Simulation summary

Within DFT-PBEsol, σ-Ta2Al (+0.5% uniaxial strain parallel to [100]) is found to have an electronic DOS in a window of about ±0.4 eV centered on the Fermi energy of 0.630 states/eV per atom, a strain-induced change in total energy of 0.362 meV/atom and an applied uniaxial stress (σ > 0 for tension) of 1.415 GPa.
trigonal NbW3SSe7 [P3m1, no. 156] (4.5 GPa) was studied in HSE06+D3(BJ), where its electronic DOS in a window of about ±0.4 eV centered on the Fermi energy equals 0.168 states/eV per atom.
Within DFT-PBEsol, monoclinic ordered FeCoSi0.25Ge0.75 [Cc, no. 9] is found to have an electronic DOS in a window of about ±0.4 eV centered on the Fermi energy of 1.034 states/eV per atom, a degree of spin polarisation around EF of -43.35 %, a largest single-site spin moment (m_max) of 2.159 μ_B and an E − E(Pm ordering) of -1.053 meV/atom.
Within DFT (LDA), triclinic C10H12Cl2AgN4O2 [P-1, no. 2] (1.5 GPa) (remark: doubtful: the average over energy may be far from the value at the Fermi level itself, and can even change the other way) is found to have an electronic DOS in a window of about ±0.4 eV centered on the Fermi energy of 0.087 states/eV per atom.